First-principles data

With DFT-HSE06, we obtain for the (110) surface of orthorhombic Ni$_{3}$Sn$_{2}$Sb (Cmcm) (t$_{film}$ = 17.7 Å) a DOS near E$_{F}$ (about ±0.2 eV) of 0.392 states/eV per atom.

Calculations on the (10-10) surface of rhombohedral Au$_{2}$SnSb (R-3m) (t$_{film}$ = 11.7 Å) with DFT (LDA) (remark: doubtful) yield a DOS near E$_{F}$ (about ±0.2 eV) of 0.392 states/eV per atom.

Calculations on the (111) surface of cubic Ti$_{6}$CSb$_{2}$ (Fm-3m) (t$_{film}$ = 4.8 Å) with DFT-r2SCAN yield a DOS near E$_{F}$ (about ±0.2 eV) of 1.133 states/eV per atom.

Calculations on the (100) surface of tetragonal Mn$_{2}$CrGeN (I4/mcm) (t$_{film}$ = 5.2 Å) with DFT-PBEsol yield a DOS near E$_{F}$ (about ±0.2 eV) of 0.872 states/eV per atom, a spin polarisation near the Fermi level of 44.31 % and a maximum local spin moment of 2.598 μ_B.